Computed values

At the HSE06 level, an O vacancy with added 2 H near the interface of SiO2 on the polar faces of 4H-SiC (2.6 Å into the amorphous SiO2 from interface 1, the Si face, (0001), of 4H-SiC against SiO2) (remark: one site in one model; not checked against measurements) shows a binding energy (positive if bound) relative to 2 separate atoms of interstitial H 4.1 Å into the amorphous SiO2 (Fermi level at mid-gap of 4H-SiC) of 2.54 eV and a binding energy (positive if bound) relative to 2 separate atoms of interstitial H 4.1 Å into the amorphous SiO2 (Fermi level at the CBM of 4H-SiC) of 2.66 eV.